DFT results

r2SCAN meta-GGA predicts that defect stannite zinc indium selenide has a ΔHf of -0.75 eV/atom.